With r²SCAN+rVV10, we obtain for the (001) facet of LiRuO₃ (space group P2₁/m, #11) (21.3 Å thick film) a theoretical electronic band gap of 0.00 eV.